{"compound": "magnesium oxide (MgO)", "space_group": "Fm-3m", "system": "Ga atom occupying a Mg lattice site, defect charge of +1", "method": "PBEsol (partly with r²SCAN force constants) + T-matrix", "remark": "not checked against measurements; the defect's scattering is probably a little low; a weak resonance can come from the cell's size", "resonant phonon-scattering frequency [THz]": 5.5}
{"compound": "amorphous 1:1:4 indium-gallium-zinc oxide", "system": "Ga atom (bonded to 4 O; 3.99 Å from the defect) at an O vacancy holding one H (charge -1; as H on metal; the missing O was bonded to 1 Ga and 2 Zn; nearest metals Ga at 1.9 Å, Zn at 2.0 Å, Zn at 2.5 Å, Zn at 3.5 Å and Zn at 3.6 Å)", "method": "HSE06 on r²SCAN geometries", "remark": "such values missed their lab check; a learned potential made the glass; metals trap two of the electrons, and in HSE06 such forms are almost never as stable as charge +1; includes a lasting rearrangement of the glass", "quadrupole coupling C_Q of ⁷¹Ga [MHz]": 10.6}
{"compound": "h-BN-like AlN with 8.33% Lu substitution on the cation sublattice, layers constrained to be planar", "system": "lattice-matched in plane to wurtzite (0001), biaxially strained by +2%, one SQS supercell (Al44Lu4N48)", "method": "GGA-PBEsol", "remark": "not checked against measurements", "energy relative to the wurtzite film [meV per formula unit]": 224.1}
{"compound": "RhSi", "space_group": "Pnma", "system": "0.2 at.% excess Si", "method": "RPBE + transition-state theory with r²SCAN vibrations", "remark": "the same calculation in r2SCAN missed its lab check on diffusion in compounds; a lower path may exist", "Arrhenius activation energy at 300 °C of the net-transport (not tracer) diffusivity of Si (along b) [eV]": 1.82, "log10 of the net-transport (not tracer) diffusivity of Si in cm²/s at 100 °C (along b)": -27.3, "log10 of the net-transport (not tracer) diffusivity of Si in cm²/s at 300 °C (along b)": -18.7, "log10 of the net-transport (not tracer) diffusivity of Si in cm²/s at 400 °C (along b)": -16.3}
{"compound": "iridium silicide (IrSi)", "space_group": "Pnma", "system": "freestanding 0.42-nm-diameter nanowire oriented along the [001] direction, Ir3Si3 per period, 6 atoms in total", "method": "PBEsol on rescaled r²SCAN geometries", "remark": "partly reconstructed from the ideal cut", "density of states at the Fermi level (broadened, with the Fermi level inside its gap) [states/(eV atom)]": 0.0862}
{"compound": "H2O* → OH* + H* on Ru(10-15) already carrying 13.3 × 10¹⁴ O adatoms/cm²", "system": "lateral cell area: 1.35 nm²", "method": "harmonic transition-state theory on RPBE//rev-vdW-DF2", "remark": "the layer rearranges into a higher form than its reference, and a lower one may exist; the barrier may be too high, as the path starts above the reactants' lowest state; the search may have missed a lower arrangement of the layer; the reactant is unbound in this method, so this means little", "log10 of the forward rate constant in s⁻¹ (200 °C)": -3.1, "log10 of the forward rate constant in s⁻¹ (300 °C)": -0.3, "log10 of the forward rate constant in s⁻¹ (400 °C)": 1.7}
{"compound": "wurtzite GaN", "space_group": "P6_3mc", "system": "vacant N site, charge 0, spin 1/2, about Cs symmetry, nucleus: Ga with 3 N at 1.94 to 2.00 Å, 2.96 Å from the atom with the most spin", "method": "HSE06", "remark": "the isotropic part lacks core polarization", "isotropic ⁶⁹Ga hyperfine coupling a [MHz]": 653, "axial ⁶⁹Ga hyperfine coupling b (A∥ = a + 2b) [MHz]": 28.4}
{"compound": "amorphous Al2O3 with 7.2 OH per nm²", "system": "reaction MoCl5 → MoCl4* + Cl* at a full inhibitor layer of CF3C2H4SH (bound by CF3C2H4SH + OH* → C3H4SF3* + H2O; 2.7 per nm²), 1.11 nm² cell", "method": "optB88-vdW//r²SCAN+rVV10", "remark": "not checked against measurements; from a constrained structure, not a true saddle; one patch of a glass that a learned potential made; the slab has a lower form", "transition-state energy (relative to the separated reactants) [eV]": -0.45, "activation barrier (from the adsorbed state) [eV]": 1.55, "shift of the transition-state energy by the inhibitor (inhibited less uninhibited surface, each at its best site) [eV]": 1.13}
{"compound": "unmodified HfO2(-111) in the monoclinic phase", "system": "ordered monolayer of the carboxylic acid C12H22O2 (R-COOH → RCOO* + H*, R = undec-10-enyl, H* on a surface anion), 1-molecule cell, 2.29 molecules/nm²", "method": "optB88-vdW on rev-vdW-DF2 geometries", "remark": "not checked against measurements", "reaction energy per molecule (from the uncoated surface and the gas, negative if favourable) [eV]": -3.72}
{"compound": "a shorted capacitor of tetragonal (P4mm) BaTiO3 (001) between TiC(001) electrodes", "system": "17 cation planes thick, ending in BaO, rock-salt TiC strained to fit the film, abrupt single-domain model", "method": "RPBE on r²SCAN+rVV10 geometries", "remark": "the same calculation in HSE06 missed its lab check; the electrode is strained by up to 8.2%; carriers spilled into the film in r2SCAN+rVV10, so barriers and fields reflect a pinned band edge, not the interface", "electron barrier (interface that the polarization points away from) [eV]": -0.19, "electron barrier (interface that the polarization points toward) [eV]": 0.03, "hole barrier (interface that the polarization points away from) [eV]": 2.11, "hole barrier (interface that the polarization points toward) [eV]": 1.89}
{"compound": "freestanding (101)-oriented rutile GeO2 (P42/mnm) film 4 cation layers thick", "system": "zero adsorbate coverage", "method": "one-shot HSE06 on r²SCAN+rVV10 orbitals and geometries", "remark": "this method missed its lab check; the k-mesh can miss a band edge", "ionisation energy (from the bulk band edge, mean of both faces) [eV]": 8.65}
{"compound": "amorphous In-Ga mixed oxide with a molar In-to-Ga ratio of 1:1", "system": "O atom (bonded to 2 In and 1 Ga at 1.77 to 2.17 Å), quenched sample no. 4, free of defects", "method": "LAK on r²SCAN geometries", "remark": "such values missed their lab check; a learned potential made the glass", "quadrupole coupling C_Q of ¹⁷O [MHz]": 4.37}
{"compound": "gas-phase dissociative electron attachment e⁻ + ZnMe(OH) → Zn(OH) + CH3⁻", "method": "PBE0-D3(BJ)//ωB97X-D3(BJ)", "remark": "not checked against measurements", "thermochemical threshold energy at 0 K [eV]": 3.21}
{"compound": "zinc-blende InSb", "space_group": "F-43m", "system": "As on In's site, with the pure elements as reservoirs", "method": "HSE06", "remark": "an unsure finite-size correction; a lower state may be missing; not checked against measurements", "formation energy with Fermi level in mid gap [eV]": 1.60, "most stable charge with Fermi level in mid gap [e]": 1, "formation energy with Fermi level at valence band top (charge +2) [eV]": 1.39, "formation energy with Fermi level at valence band top (charge +1) [eV]": 1.42}
{"compound": "amorphous InGaZnO4 cooled from the melt at 3 K/ps", "system": "O atom (bonded to 2 In and 1 Ga; to 2 In, 1 Ga and 1 Zn without the defect; 3.25 Å from the defect) at interstitial H (charge -1; as a hydroxyl; nearest metals Ga at 2.4 Å, In at 2.7 Å, Ga at 2.7 Å, In at 2.9 Å and Ga at 3.2 Å)", "method": "r²SCAN", "remark": "such values missed their lab check; a learned potential made the glass; it may ionize in a larger cell; metals trap two of the electrons, and in HSE06 such forms are almost never as stable as charge +1", "quadrupole coupling C_Q of ¹⁷O [MHz]": 4.67, "field-gradient asymmetry η": 0.73}
{"compound": "amorphous 1:1:2 indium-gallium-zinc oxide", "system": "O atom (bonded to 2 Ga and 1 Zn at 1.82 to 1.97 Å), quenched sample no. 5, free of defects", "method": "HSE06 on r²SCAN geometries", "remark": "such values missed their lab check; a learned potential made the glass", "quadrupole coupling C_Q of ¹⁷O [MHz]": 6.03}
{"compound": "alpha-quartz SiO2(0001) bearing 9.7 geminal silanol groups per square nanometer", "system": "N atom (in C12H33N4Zr; bonded to 2 C and Zr; one of 3 alike) of reacted Zr(NEtMe)4 (turned into C12H33N4Zr (with H from the slab, on O)), adsorption density 0.70 nm⁻²", "method": "HSE06 ΔSCF on r²SCAN+rVV10 geometries", "remark": "its lab check passed, but had no case like this; other products may be lower", "core-level N 1s binding energy (from the vacuum level of the adsorbate-free surface, calibrated to one measured line) [eV]": 402.67}
{"compound": "Zr-doped polar orthorhombic HfO2 (Pca2₁) with Zr on 75% of cation sites", "system": "zero external stress, random alloy modelled by one Zr24Hf8O64 SQS", "method": "LDA", "mean static permittivity (at fixed strain)": 23.6, "static permittivity along the long axis a (at fixed strain)": 20.7, "static permittivity along b (at fixed strain)": 26.0, "static permittivity along the polar axis c (at fixed strain)": 24.2}
{"compound": "amorphous In-Ga-Zn oxide (In:Ga:Zn = 5:1:3)", "system": "O atom (bonded to 4 In; 3.72 Å from the defect) at an O vacancy (charge +2; the missing O was bonded to 1 Ga and 2 Zn; nearest metals Zn at 2.4 Å, Zn at 2.5 Å, Ga at 2.7 Å, In at 2.9 Å and Ga at 3.4 Å)", "method": "r²SCAN", "remark": "not checked against measurements; a learned potential made the glass; without the cell's charged background, about 0.2 eV higher per unit of positive charge; with the core hole its sign may differ", "initial-state O 1s binding-energy shift (relative to its element's mean in the defect-free film) [eV]": 0.25, "initial-state O 1s binding-energy shift (relative to the same atom without the defect) [eV]": 0.04}
{"compound": "Al(CH3)* + H* → Al* + CH4* on the Al-terminated Al3Ti(110) surface", "method": "r²SCAN+rVV10//rev-vdW-DF2", "remark": "this method puts whole depositions too far uphill", "reaction energy (each species adsorbed separately) [eV]": 0.12}
{"compound": "elementary step H2* + Cl* → HCl* + H* on CoAl(110) with mixed Al/Co termination", "method": "optB88-vdW//rev-vdW-DF2", "remark": "the same calculation in rev-vdW-DF2 missed its lab check; only an estimate, as no saddle converged", "activation barrier from the separately adsorbed reactants [eV]": 1.42}
{"compound": "CH3N on Mo(321)", "method": "rev-vdW-DF2", "net Bader charge on the adsorbate [e]": -0.90, "work function change on adsorption (one adsorbate per 1.11 nm²) [eV]": -0.25, "highest harmonic wavenumber of the adsorbate [cm-1]": 2963}
{"compound": "w-GaN:La with La at 25% of cation sites", "system": "zero stress, single Ga36La12N48 SQS, lowest-energy unconstrained switching path found, 48 f.u. reversed", "method": "GGA-PBEsol", "remark": "not checked against measurements", "switching barrier [meV per formula unit]": 52.4}
{"compound": "P substituting for Si at the coincidence interface of Si-terminated CoSi2(111) with Ru(0001)", "system": "substituting for Si 1.0 Å from the interface plane, one solute atom per 0.86 nm², matched at 7:13 surface cells, rotated by 5.2°, Ru strained by 2% and 2%", "method": "r²SCAN", "remark": "not checked against measurements; an idealized interface, with no sites tried inside the Ru", "segregation energy from a substitutional site in bulk CoSi2 (negative if bound) [eV]": -0.23}
{"compound": "intermediate of the gas-phase ligand exchange Ir(EtCp)(chd) + AlCl3 → Ir(chd)Cl + Al(EtCp)Cl2", "system": "singlet, with both the old and the new bonds; chd: 1,3-cyclohexadiene", "method": "PW6B95-D3(BJ)//ωB97X-D3(BJ)", "remark": "not checked against measurements", "enthalpy at 298 K relative to the separated reactants [kJ/mol]": -9.8}
{"compound": "barium nickel silicide (Ba2NiSi3)", "space_group": "P-62m", "system": "r2SCAN-relaxed structure", "method": "GGA-PBEsol", "ballistic conductance per area (across the (0001) plane) [×10¹⁵ S/m²]": 0.411, "ballistic conductance per area (across the (10-10) plane) [×10¹⁵ S/m²]": 0.148, "ballistic conductance per area (across the (11-20) plane) [×10¹⁵ S/m²]": 0.148, "ballistic conductance per area (across the (10-11) plane) [×10¹⁵ S/m²]": 0.392}
{"compound": "180° domain wall on the (010) plane of Pca2_1 Hf0.5Zr0.5O2", "system": "with the tetragonal pattern reversed and the polar layers in register, which is locally Pbca, cations ordered in planes that alternate along c, at -1% biaxial strain across the polar axis", "method": "r²SCAN+rVV10", "remark": "not checked against measurements", "wall energy [mJ/m²]": -50.2, "barrier for the whole wall to move one step (with oxygen staying in its cation tetrahedron) [mJ/m²]": 501.9, "field that removes the barrier for the whole wall to move at 0 K (with oxygen staying in its cation tetrahedron) [MV/cm]": 29, "change in polarization across the wall (with oxygen staying in its cation tetrahedron) [μC/cm²]": 114.2, "expansion across the wall [pm]": -3}
{"compound": "lone tungsten (W) atom on free-standing pristine monolayer h-BN, lattice stretched 2% in both in-plane directions", "method": "r²SCAN+rVV10", "remark": "this method missed its lab check", "binding energy (at its deepest site, against the free atom, positive if bound) [eV]": 0.37, "energy relative to bulk W (at its deepest site) [eV]": 7.98}
{"compound": "β-Si3N4(10-10) (clean starting surface, Cl(ads) surface density 9.1 nm⁻²)", "system": "A = 1.32 nm² per surface cell", "method": "RPBE//r²SCAN+rVV10", "remark": "a rebuilt layer, which a real surface needn't reach", "shift of the vacuum level from the unmodified surface (against the potential deep in the slab) [eV]": 0.07}
{"compound": "polar orthorhombic HfO2 (S.G. 29, Pca21), 4.69% O site vacancies, uncompensated", "system": "stress-free Hf32O61 supercell, uniform polarization switching through the Pbcm phase, oxygen passing through the cation planes", "method": "r²SCAN+rVV10", "volume per cation site (at the transition state) [Å³]": 31.71, "calculated band gap (at the transition state) [eV]": 1.69}
{"compound": "gaseous ScHCl2", "method": "ωB97X-D3(BJ)", "dipole moment [D]": 0.46}
{"compound": "clean Co(0001)", "system": "surface Co atom (bonded to 9 Co, and to Si of the adsorbate; level with the adsorbate-free surface's top heavy atom; one of 3 alike) beside reacted SiMe3Cl (split into C2H6Si (on Co), CH3 (on Co) and Cl (on Co)), adsorption density 1.19 nm⁻²", "method": "r²SCAN+rVV10", "remark": "other products may be lower", "shortest bond length Co-Co [Å]": 2.40, "longest bond length Co-Co [Å]": 2.50, "bond length Co-Si (to the adsorbate) [Å]": 2.26}